Task: estimate the r²SCAN on HSE06 geometries result for the Mg–Cu complex (Mg_Hf–Cuᵢ) in monoclinic HfO₂ (charge +2, spin 1/2, about C1 symmetry, nucleus: O with 3 Hf at 2.05 to 2.14 Å, 2.64 Å from the atom with the most spin).
Answer: ¹⁷O quadrupole coupling constant -1.82 MHz and net unpaired spin inside the atomic Voronoi polyhedron 0.111 electrons